delta′-Al$_{3}$Li (space group Pm$\bar{3}$m, No. 221) by PBEsol, Reuss's bound at 300 K -> bulk modulus in the Reuss approximation at 300 K calculated with the PBEsol functional 62 GPa